Compound, Symmetry, Functional, Remark, Highest zone-center phonon [cm-1]
Cd2HgS2Se, Cm, DFT (r2SCAN), without LO-TO splitting, 282